{"compound": "bare Si(100) in the p(2×2) buckled-dimer reconstruction", "system": "C atom (in C6H7; bonded to 3 H and C) of reacted Pt(MeCp)Me3 (split into C8H13Pt (on Si) and CH3 (on Si)), coverage 0.85 × 10¹⁴ cm⁻²", "method": "PBEsol ΔSCF on r²SCAN+rVV10 geometries", "remark": "its lab check passed, but had no case like this; other products may be lower", "core-level C 1s binding energy (from the vacuum level of the adsorbate-free surface, calibrated to one measured line) [eV]": 289.98}
{"compound": "gaseous hydroxytrimethylsilane (SiMe3(OH))", "system": "C atom (bonded to 3 H and Si; one of 3 alike), isolated molecule", "method": "PBEsol ΔSCF on r²SCAN+rVV10 geometries", "core-level C 1s binding energy (from the vacuum level, calibrated to one measured line) [eV]": 289.94, "core-level C 1s binding-energy shift (relative to C bonded to 4 H in gaseous CH4) [eV]": -0.90}
{"compound": "pristine copper (111) substrate", "system": "C atom (bonded to H and 2 C, and to Cu of the surface) of intact adsorbed hexafluoroacetylacetone (enol), coverage 1.14 × 10¹⁴ cm⁻²", "method": "RPBE ΔSCF on r²SCAN+rVV10 geometries", "remark": "its lab check passed, but had no case like this", "core-level C 1s binding energy (from the Fermi level, calibrated to one measured line) [eV]": 284.21}
{"compound": "α-cristobalite SiO2(101) with 2.4 OSiMe3 and 2.4 OH per nm²", "system": "C atom (bonded to 3 H and Al; one of 3 alike) of intact adsorbed AlMe3, coverage 0.61 per nm²", "method": "r²SCAN ΔSCF on r²SCAN+rVV10 geometries", "remark": "its lab check passed, but had no case like this; one of several forms of this termination", "core-level C 1s binding energy (from the vacuum level of the adsorbate-free surface, calibrated to one measured line) [eV]": 287.68}
{"compound": "clean C54 TiSi2(001) surface", "system": "C atom (bonded to 3 H and C) of intact adsorbed C2H6, coverage 0.64 × 10¹⁴ cm⁻²", "method": "PBEsol ΔSCF on r²SCAN+rVV10 geometries", "remark": "its lab check passed, but had no case like this; the thin slab distorts; the surface is metastable, as it has a lower form", "core-level C 1s binding energy (from the Fermi level, calibrated to one measured line) [eV]": 285.47}
{"compound": "pristine ruthenium (0001) substrate", "system": "C atom (bonded to 2 H and 2 C; one of 2 alike) of intact adsorbed (benzene)(1,3-cyclohexadiene)ruthenium, coverage 0.99 × 10¹⁴ cm⁻²", "method": "r²SCAN ΔSCF on r²SCAN+rVV10 geometries", "remark": "its lab check passed, but had no case like this; partly dissociated, with a bond stretched by over 18%; at best metastable, as a reacted form is lower; the hole is probably overscreened in this small cell; a charge-transfer final state, so the main line may lie higher", "core-level C 1s binding energy (from the Fermi level, calibrated to one measured line) [eV]": 284.91}
{"compound": "hydroxylated monoclinic HfO2(-111), with 2.3 terminal OH and 2.3 bridging OH per nm²", "system": "C atom (in C9H21HfO3; bonded to H, O and 2 C; one of 3 alike) of the adsorbed product of the step O-H* + Hf(OiPr)4 → O-Hf(OiPr)3* + iPrOH, coverage 0.76 per nm²", "method": "r²SCAN ΔSCF on r²SCAN+rVV10 geometries", "remark": "its lab check passed, but had no case like this; the product may have lower forms", "core-level C 1s binding energy (from the vacuum level of the adsorbate-free surface, calibrated to one measured line) [eV]": 291.83}
{"compound": "pristine TiN(100)", "system": "C atom (bonded to 3 H and Ga; one of 2 alike) of intact adsorbed GaMe3, coverage 0.86 × 10¹⁴ cm⁻²", "method": "r²SCAN ΔSCF on r²SCAN+rVV10 geometries", "remark": "its lab check passed, but had no case like this; the hole is probably overscreened in this small cell", "core-level C 1s binding energy (from the Fermi level, calibrated to one measured line) [eV]": 284.67}
{"compound": "hydroxylated anatase TiO2(001) at a terminal OH coverage of 4.7 nm⁻²", "system": "C atom (in C4H12N, which has no bond to the surface; bonded to 3 H and C) of reacted BuNH2 (turned into C4H12N (with H from the slab, with no bond to the surface)), coverage 0.78 × 10¹⁴ cm⁻²", "method": "PBEsol ΔSCF on r²SCAN+rVV10 geometries", "remark": "the real surface's full reconstruction is left out; other products may be lower", "core-level C 1s binding energy (from the vacuum level of the adsorbate-free surface, calibrated to one measured line) [eV]": 290.31}
{"compound": "pristine AlN(10-10)", "system": "C atom (bonded to 3 H and In) of intact adsorbed InMe3, coverage 1.08 × 10¹⁴ cm⁻²", "method": "r²SCAN ΔSCF on r²SCAN+rVV10 geometries", "remark": "its lab check passed, but had no case like this; partly dissociated, with a bond stretched by over 18%; at best metastable, as a reacted form is lower", "core-level C 1s binding energy (from the vacuum level of the adsorbate-free surface, calibrated to one measured line) [eV]": 289.16}
{"compound": "bare CoSi2(111) slab whose topmost trilayer is Si–Co–Si", "system": "C atom (in C4H12NSi; bonded to 3 H and C; one of 2 alike) of reacted SiH3(NEt2) (split into C4H12NSi (on Co and Si) and H (on Co and Si)), coverage 0.91 × 10¹⁴ cm⁻²", "method": "r²SCAN ΔSCF on r²SCAN+rVV10 geometries", "remark": "its lab check passed, but had no case like this; other products may be lower", "core-level C 1s binding energy (from the Fermi level, calibrated to one measured line) [eV]": 284.66}
{"compound": "pristine tungsten (110) substrate", "system": "C atom (bonded to H and 2 C, and to 2 W of the surface; one of 2 alike) of intact adsorbed aniline, coverage 0.88 × 10¹⁴ cm⁻²", "method": "r²SCAN ΔSCF on r²SCAN+rVV10 geometries", "remark": "its lab check passed, but had no case like this", "core-level C 1s binding energy (from the Fermi level, calibrated to one measured line) [eV]": 284.59}
{"compound": "pristine rhodium (111) substrate", "system": "C atom (in C6H14NSi; bonded to H, N and 2 C; one of 2 alike) of reacted SiH3(NiPr2) (split into C6H14NSi (on Rh) and 3 × H (on Rh)), coverage 1.01 × 10¹⁴ cm⁻²", "method": "RPBE ΔSCF on r²SCAN+rVV10 geometries", "remark": "its lab check passed, but had no case like this; other products may be lower; the hole is probably overscreened in this small cell; a charge-transfer final state, so the main line may lie higher", "core-level C 1s binding energy (from the Fermi level, calibrated to one measured line) [eV]": 285.88}
{"compound": "pristine molybdenum (110) substrate", "system": "C atom (bonded to H, 2 C and Mg; one of 2 alike) of intact adsorbed MgCp2, coverage 0.89 × 10¹⁴ cm⁻²", "method": "RPBE ΔSCF on r²SCAN+rVV10 geometries", "remark": "its lab check passed, but had no case like this; partly dissociated, with a bond stretched by over 18%", "core-level C 1s binding energy (from the Fermi level, calibrated to one measured line) [eV]": 284.22}
{"compound": "non-crystalline Al2O3 carrying 7.2 OH per nm² of surface", "system": "C atom (in CHF2; bonded to H and 2 F, and to O of the surface) of reacted CF2 (turned into CH2F2O (with H2O from the slab, with no bond to the surface)), coverage 0.90 × 10¹⁴ cm⁻²", "method": "r²SCAN ΔSCF on r²SCAN+rVV10 geometries", "remark": "its lab check passed, but had no case like this; one small patch, and a learned potential made the glass; the surface is metastable, as it has a lower form; other products may be lower", "core-level C 1s binding energy (from the vacuum level of the adsorbate-free surface, calibrated to one measured line) [eV]": 297.46}
{"compound": "clean cubic TaN(100) in a distorted geometry", "system": "C atom (in CH3In; bonded to 3 H and In) of reacted InMe3 (split into CH3In (on Ta) and 2 × CH3 (on Ta)), coverage 0.65 × 10¹⁴ cm⁻²", "method": "RPBE ΔSCF on r²SCAN+rVV10 geometries", "remark": "its lab check passed, but had no case like this; the thin slab distorts; the surface is metastable, as it has a lower form; the slab is probably too thin, so it may be 0.4 eV off; other products may be lower; the hole is probably overscreened in this small cell; a charge-transfer final state, so the main line may lie higher", "core-level C 1s binding energy (from the Fermi level, calibrated to one measured line) [eV]": 284.52}
{"compound": "bare Ir(111)", "system": "C atom (in C6H18HfN3; bonded to 3 H and N; C-N 1.45 Å) of the adsorbed product of the step Hf(NMe2)4 → Hf(NMe2)3* + NMe2*, coverage 0.98 per nm²", "method": "RPBE ΔSCF on r²SCAN+rVV10 geometries", "remark": "its lab check passed, but had no case like this; the product may have lower forms; the hole is probably overscreened in this small cell", "core-level C 1s binding energy (from the Fermi level, calibrated to one measured line) [eV]": 285.64}
{"compound": "clean amorphous InGaZnO4 surface", "system": "C atom (bonded to 2 F and C, and to O of the surface; one of 2 alike) of intact adsorbed hexafluorobutadiene, coverage 0.86 × 10¹⁴ cm⁻²", "method": "r²SCAN ΔSCF on r²SCAN+rVV10 geometries", "remark": "its lab check passed, but had no case like this; one small patch, and a learned potential made the glass; a bond of the surface opens", "core-level C 1s binding energy (from the vacuum level of the adsorbate-free surface, calibrated to one measured line) [eV]": 296.23}
{"compound": "pristine NiAl(110)", "system": "C atom (in C2H6Ga; bonded to 3 H and Ga; one of 2 alike) of reacted GaMe3 (split into C2H6Ga (on Ni) and CH3 (on Al and Ni)), coverage 1.08 × 10¹⁴ cm⁻²", "method": "PBEsol ΔSCF on r²SCAN+rVV10 geometries", "remark": "its lab check passed, but had no case like this; other products may be lower", "core-level C 1s binding energy (from the Fermi level, calibrated to one measured line) [eV]": 283.39}
{"compound": "gaseous trimethoxo(pentamethylcyclopentadienyl)titanium (Ti(C5Me5)(OMe)3)", "system": "C atom (bonded to 3 C and Ti; one of 5 alike), isolated, in vacuum", "method": "RPBE ΔSCF on r²SCAN+rVV10 geometries", "core-level C 1s binding energy (from the vacuum level, calibrated to one measured line) [eV]": 289.50, "core-level C 1s binding-energy shift (relative to C bonded to 4 H in gaseous CH4) [eV]": -1.34}
{"compound": "gaseous 3-hexyne", "system": "C atom (bonded to 3 H and C; one of 2 alike), isolated, in vacuum", "method": "RPBE ΔSCF on r²SCAN+rVV10 geometries", "core-level C 1s binding energy (from the vacuum level, calibrated to one measured line) [eV]": 290.54, "core-level C 1s binding-energy shift (relative to C bonded to 4 H in gaseous CH4) [eV]": -0.30}
{"compound": "pristine RuAl(110)", "system": "C atom (in C2H5Ga; bonded to 2 H, C and Ga) of reacted GaEt3 (split into C2H5Ga (on Al and Ru) and 2 × C2H5 (on Ru)), coverage 1.00 × 10¹⁴ cm⁻²", "method": "r²SCAN ΔSCF on r²SCAN+rVV10 geometries", "remark": "its lab check passed, but had no case like this; other products may be lower", "core-level C 1s binding energy (from the Fermi level, calibrated to one measured line) [eV]": 283.91}
{"compound": "gaseous benzenethiol (PhSH)", "system": "C atom (bonded to H and 2 C; C-C 1.39 Å; the higher in binding energy of 2 such; one of 2 alike), isolated molecule", "method": "RPBE ΔSCF on r²SCAN+rVV10 geometries", "core-level C 1s binding energy (from the vacuum level, calibrated to one measured line) [eV]": 290.25, "core-level C 1s binding-energy shift (relative to C bonded to 4 H in gaseous CH4) [eV]": -0.59}
{"compound": "H:Si0.5Ge0.5(100)-(2×1) with both atoms of every dimer singly H-terminated", "system": "C atom (in C3H7O; bonded to 3 H and C; one of 2 alike) of reacted acetone (turned into C3H7O (with H from the slab, on Si)), coverage 0.82 × 10¹⁴ cm⁻²", "method": "r²SCAN ΔSCF on r²SCAN+rVV10 geometries", "remark": "one random arrangement of the alloy; other products may be lower", "core-level C 1s binding energy (from the vacuum level of the adsorbate-free surface, calibrated to one measured line) [eV]": 289.37}
{"compound": "gaseous tricarbonyl(methylcyclopentadienyl)manganese (Mn(MeCp)(CO)3)", "system": "C atom (bonded to O and Mn; one of 3 alike), isolated molecule", "method": "RPBE ΔSCF on r²SCAN+rVV10 geometries", "remark": "its lab check passed, but lacked some of these elements", "core-level C 1s binding energy (from the vacuum level, calibrated to one measured line) [eV]": 292.24, "core-level C 1s binding-energy shift (relative to C bonded to 4 H in gaseous CH4) [eV]": 1.40}